Calculated properties

joint HF–H3PO4 attack on the Si-O bond of Si(OH)F2-OH in water, 3 additional explicit water molecules, 1 M preassociated etchant, associative pathway by LC-ωPBE-D3(BJ)/SMD//B3LYP-D4 (remark: this method missed its lab check) -> activation free energy at 25 °C (largest rise from the reactants or any earlier minimum) 36.2 kJ mol⁻¹, common logarithm of the transition-state theory (TST) rate per bond per second with 1 molar pre-associated etchant at 25 °C 6.4
gaseous TiCl2(NH2), name: amidodichlorotitanium by G0W0@ωB97X-D3(BJ)//ωB97X-D3(BJ) (remark: not checked against measurements) -> negative of the energy of occupied level 7 relative to vacuum, counted from the highest, degenerate levels grouped 13.2 eV, negative of the energy of occupied level 8 relative to vacuum, counted from the highest, degenerate levels grouped 14.1 eV, negative of the energy of occupied level 9 relative to vacuum, counted from the highest, degenerate levels grouped 17.1 eV, negative of the energy of occupied level 10 relative to vacuum, counted from the highest, degenerate levels grouped 24.3 eV, negative of the energy of occupied level 11 relative to vacuum, counted from the highest, degenerate levels grouped 26.7 eV
Zn on Hf's site near the interface of amorphous HfO2 on amorphous InGaZn4O7, 2.5 Å into the amorphous HfO2 from interface 1, at a site bonded to 7 O by TASK (remark: one site in one model; shallow levels aren't counted) -> most stable defect charge state with the Fermi energy at the amorphous InGaZn4O7 valence-band edge 2 e, stable defect charge for the Fermi level at the bottom of the conduction band of amorphous InGaZn4O7 -2 e
a-In–Ga–Zn–O with cation ratio In:Ga:Zn = 1:2:1, Ga atom (neighbours O at 1.81, 1.86, 1.88 and 1.98 Å; nearest metal Ga at 2.78 Å; 2.11 Å from the defect) at an O vacancy (charge +2; the missing O was bonded to 1 In and 2 Ga; nearest metals Ga at 2.1 Å, Ga at 2.3 Å, In at 3.2 Å, In at 3.4 Å and Ga at 3.5 Å) by LAK on r2SCAN geometries (remark: such values missed their lab check; a learned potential made the glass; the structure isn't a minimum in HSE06; includes a lasting rearrangement of the glass) -> NQCC C_Q for Ga-71 32.7 MHz, quadrupolar asymmetry parameter η_Q 0.27
Al(CH3)3F* → Al(CH3)2F* + CH3* on Al/Ru-terminated RuAl(110) by r2SCAN+rVV10//rev-vdW-DF2 (remark: this method puts whole depositions too far uphill; a bond is so stretched that an adsorbate may be little more than its pieces; the slab's lower magnetic state isn't used) -> Δ_rE for separately adsorbed species -1.14 eV
As substituting for Si at the Σ3 (111)[1-10] symmetric tilt grain boundary in diamond-cubic Si, charge 0, one solute atom per 1.16 nm² by DD-PBE0 (remark: not checked against measurements; a carrier is delocalized, so it depends on the cell's size; its electronic state is unsure) -> E_seg,min (from a bulk Si substitutional site, negative if bound) -0.05 eV
hexagonal elemental ruthenium (Ru) [P63/mmc, hexagonal], H_i-N_i defect pair, 96-site supercell, H–N distance 4.26 Å, no shared host neighbors, H coordinated by 6 Ru and N by 6 Ru by PBEsol on rescaled r2SCAN geometries (remark: not checked against measurements) -> E_bind (> 0 attractive, < 0 repulsive) 0.008 eV
a-HfO2 on monolayer WSe2, added F atom (bonded to 2 W at 2.09 to 2.14 Å with an angle of 96°; 2.0 Å into the monolayer WSe2 from the interface) at a Se vacancy with added 2 F (charge -2; 1.2 Å into the monolayer WSe2 from the interface) in a stack by r2SCAN ΔSCF on HSE06+D3(BJ) geometries (remark: atoms' shifts narrowly missed their lab check; one small model of the interface) -> F 1s core binding energy relative to E_V of monolayer WSe2, with one-line calibration to experiment 683.40 eV